Calculated properties

Formula & Space group & Method & Bulk modulus [GPa] \\
\hline
lutetium polonide (LuPo) & P6_3/mmc & HSE06 & 54 \\